Simulation summary

- SiO2 on Si(111), Si atom (bonded to 3 O at 1.62 to 1.65 Å and 1 Si at 2.33 Å; 1.5 Å from the defect's centre; 1.7 Å into the amorphous SiO2 from the interface) at an O vacancy (charge 0; 2.5 Å into the amorphous SiO2 from the interface) in a stack: HSE06 ΔSCF (remark: atoms' shifts narrowly missed their lab check; one small model of the interface; the frozen core made Si's shifts 12% too large in test molecules; includes this model's interface dipole) Si 2p core-level shift relative to the mean binding energy inside defect-free Si 2.68 eV
- SiO2 on polar 4H-SiC surfaces, Si atom (bonded to 3 C at 1.84 to 1.85 Å; 2.2 Å from the defect's centre; 1.2 Å into the 4H-SiC from the interface at the Si face (0001) of 4H-SiC) at an O vacancy with added F (charge 0; spin moment 1 μB; 1.0 Å into the amorphous SiO2 from the interface at the Si face (0001) of 4H-SiC) in a stack: PBEsol ΔSCF on HSE06 geometries (remark: atoms' shifts narrowly missed their lab check; one small model of the interface; the mean of any spin-split line; the frozen core made Si's shifts 12% too large in test molecules) Si 2p BE shift vs. the same atom without the defect -0.64 eV
- monoclinic HfO2(001)/amorphous SiO2 stack, Si atom (bonded to 3 O at 1.68 to 1.71 Å and 1 Hf at 2.86 Å; 1.3 Å from the defect's centre; 0.6 Å into the amorphous SiO2 from the interface) at an O vacancy (charge -1; spin moment 1 μB; 0.6 Å into the amorphous SiO2 from the interface) in a stack: HSE06 ΔSCF (remark: atoms' shifts narrowly missed their lab check; one small model of the interface; the mean of any spin-split line; the frozen core made Si's shifts 12% too large in test molecules) Si 2p BE shift vs. the same atom without the defect -1.79 eV
- 4H-SiC (P63mc), Re on Si's site, 4H polytype, charge -1, on the Si site with 4 C at 1.89 to 1.90 Å, atom: Si with 4 C at 1.83 to 1.89 Å, 3.1 Å from the defect: HSE06 ΔSCF on r2SCAN geometries (remark: such values missed their lab check; the frozen core may make Si's shifts 10 to 20% too large) Si 2p core-level shift relative to the same site in the perfect crystal -0.61 eV, Si 2p binding energy minus its site-averaged value in the defect-free lattice -0.63 eV